Computed values

| Compound | Space group | System | Method | Remark | CBM depth below vacuum [eV] | observed |
|---|---|---|---|---|---|---|
| AgGaO₂ | P3m1 | (112̄0) slab, slab thickness = 9.6 Å | revPBE | doubtful: the cells may differ in a second way, such as a distortion that only some of them made, so their differences needn't come from the stated change | 5.59 | - |
| ordered Sn₀.₂₅Si₀.₂₅Ge₀.₅ | Pmn2₁ | (100) slab, d_slab = 8.2 Å, hydrogen termination | r2SCAN | - | 3.32 | - |
| 3R-MoSe2 | R3m | sheet, 3 layers | WC | doubtful | 3.98 | - |
| CdI2 | - | S substituting for I in a sheet, under +1% of biaxial strain in its plane, 12.5% S | r2SCAN | doubtful | 6.00 | - |
| ilmenite-type LiNbO3 | R-3 | (0001) surface, 4.7 Å film | PBE | - | 2.72 | LiNbO3 (R3c): electron affinity = 1.5 eV |
| InAlCTe | R3m | (112̄0) slab, slab thickness = 5.8 Å | PBEsol | - | 4.37 | - |
| Hf4PtS8Se2 | - | sheet | r2SCAN+rVV10 | - | 4.99 | - |
| Ruddlesden–Popper KLaTiO₄ | - | (100) slab, slab thickness = 3.8 Å | LDA | - | 2.07 | - |